Computed values

We ran DFT-r2SCAN on CuAgCdI4 [C2, #5] and found that its effective mass of electrons is 0.27 m_0.

When Ca3LaAl8 [R3m] is calculated with DFT-PBEsol, the C33 is 120.8 GPa, the C44 is 43.83 GPa and the ν_H is 0.219.

When the (010) surface of VNiGe [Pnma] (3.6 Å film) is calculated with DFT-r2SCAN, the mean nearest-neighbour distance is 2.282 Å, the slab thickness d between the centres of the outermost atoms is 2.546 Å and the minimum interatomic distance is 2.127 Å.

We ran r2SCAN+SOC on a neutral Ir vacancy in Sr2CaLaIr [P4/mmm, #123] (supercell of 30 atoms) and found that its electronic density of states near the Fermi level (within about 0.4 eV) is 0.895 states/eV per atom.

We ran DFT-PBEsol on a neutral N interstitial in Ca4Mg [Cc] (30-atom cell, Ca-rich) and found that its ΔE_f is -2.16 eV.

We ran DFT-PBEsol on a (100) film of KNa2VO4 (about 14 Å thick (on the ordered crystal's own axes)) and found that its E_vac − E_CBM is 2.70 eV.

When CoPtCu2 [P4mm] is calculated with DFT-HSE06, the theoretical band-gap energy is 0.00 eV.

We ran DFT (LDA) on a Na2PdSe2(100) slab [Cmc2_1, #36] (7.4 Å thick film) and found that its E_vac − E_CBM is 3.63 eV.

When a RuIr4(100) slab [I4/m, #87] (9.0 Å thick film) is calculated with DFT-r2SCAN, the theoretical band-gap energy is 0.00 eV.

We ran SevenNet-l3i5 (machine-learned potential) on a neutral P vacancy (site 3 of 6) in Ga2AlP3 [Cm, #8] (36-atom simulation cell, with respect to the elemental phases) and found that its ΔE_f is 2.75 eV.

We ran DFT-HSE06 on BaIrRhP2 [I-4m2] (remark: doubtful: it includes the strain energy of another functional's geometry) and found that its formation energy per atom is -1.08 eV/atom.

We ran r2SCAN+rVV10 on PdNi2Ge2 [Pm, #6] and found that its mean atomic volume is 13.2 Å3/atom.

When an In2AlF6(010) slab [C2/m, #12] (7.2 Å thick film) is calculated with DFT-HSE06 (remark: doubtful: it includes the strain energy of another functional's geometry), the surface energy γ is 0.17 J m-2.

When arsenic(III) sulfide (As2S3) [C2, #5] is calculated with RPA@r2SCAN (remark: doubtful: it includes the strain energy of another functional's geometry), the formation energy per atom is -0.23 eV/atom. In the lab, As2S3 (orpiment, P21/c) shows a formation enthalpy of -91.6 kJ/mol (298.15 K).

We ran DFT-PBEsol on a neutral O vacancy in Ba2La4Sb3O2 [I4/mmm, #139] (33-atom simulation cell, with respect to the elemental phases) and found that its ΔE_f is 6.41 eV.

When a LaNi2Si2(100) slab [P4/nmm, #129] (8.1 Å thick film) is calculated with r2SCAN+rVV10 (remark: doubtful: it includes the strain energy of another functional's geometry), the surface energy γ is 1.63 J m-2.

We ran DFT-r2SCAN on CaZn2O3 [P3m1, #156] and found that its a is 3.371 Å and its c lattice constant is 8.315 Å.

When a vanadium atom occupying a Nb lattice site in NbMnPd2 [P4/mmm, #123] (1/8 substitution) is calculated with DFT-PBEsol (remark: doubtful), the electronic density of states near the Fermi level (within about 0.4 eV) is 0.532 states/eV per atom, the spin polarization near the Fermi level is -69.45 %, the total spin moment m_s of the cell is 14.78 μB and the maximum spin magnetic moment on a single atom is 2.832 μB.

When a Hg atom occupying an Al lattice site in BiAlO3 [P4mm, #99] (1/8 substitution) is calculated with DFT-r2SCAN (remark: doubtful: the moment doesn't fit the electron count, so bands are partly filled on this k-mesh), the total spin moment m_s of the cell is 0.627 μB and the maximum spin magnetic moment on a single atom is 0.059 μB.

We ran DFT-r2SCAN on Ti2CrIr [Fm-3m] and found that its electronic density of states near the Fermi level (within about 0.2 eV) is 0.652 states/eV per atom, its Fermi velocity averaged over the Fermi surface is 3.603 10⁵ m/s, its spin polarization near the Fermi level is -77.55 % and its maximum spin magnetic moment on a single atom is 1.750 μB.

When a Zr2BiO2(101) slab [I4/mmm, #139] (7.1 Å thick film) is calculated with rMS-RPBEl, the valence band maximum below the vacuum level is 2.38 eV.

When P substituting for O (site 2 of 3) in Cs3HSe2O8 [C2/m] (12.5% P) is calculated with DFT-HSE06, the a is 10.95 Å, the lattice constant b is 6.425 Å, the c lattice constant is 9.272 Å, the ⟨d_NN⟩ at the dopant site is 1.436 Å and the relative change in volume per atom is 4.286 %.

When neutral Cd on the Pb site in PbCdSn2Te4 [P2/m, #10] (32-atom simulation cell, with respect to the elemental phases) is calculated with DFT-PBEsol, the ΔE_f is 0.20 eV.

We ran DFT-PBEsol on a Ba2Se3(110) slab [I4_1md, #109] (8.6 Å thick film) and found that its theoretical smallest valence-to-conduction band gap at the same k-point is 1.473 eV.

When Ta4Nb3N7 [P-6m2, #187] is calculated with DFT-HSE06, the formation energy per atom is -1.34 eV/atom.

We ran PBEsol+D3(BJ) on a neutral Mg vacancy in magnesium orthogermanate (Mg2GeO4) [Fddd, #70] (28-atom simulation cell, with respect to the elemental phases) (remark: doubtful: it includes the strain energy of another functional's geometry) and found that its ΔE_f is 8.99 eV.

When the (100) surface of La2PtPd2 [Immm] (12.4 Å film) is calculated with vdW-DF3-opt2 (remark: doubtful: it includes the strain energy of another functional's geometry), the surface energy γ is 1.34 J m-2.

When a perovskite zinc metagermanate(001) slab [Pnma, #62] (7.5 Å thick film) is calculated with HSEsol, the E_vac − E_CBM is 5.01 eV.

When an Al atom occupying a Si lattice site in LaScRhSi2 [I-4m2, #119] (1/10 substitution) is calculated with optPBE-vdW, the substitution energy E_sub is 0.76 eV.

When Ca2Rh3CuSb4 [P-4m2, #115] is calculated with DFT-r2SCAN, the electronic density of states near the Fermi level (within about 0.4 eV) is 0.506 states/eV per atom.

When stannite CZTSe is calculated with HISS, the theoretical max. energy gap near E_F is 1.206 eV and the theoretical HOMO-LUMO energy gap ΔE_HL is 1.206 eV. Experiment gives Cu2ZnSnSe4 (tetragonal, I-4) a band gap of 1.0 eV.

When the (111) surface of NiCd3 [Pm-3m] (9.5 Å film) is calculated with DFT-PBEsol, the workfunction is 4.40 eV.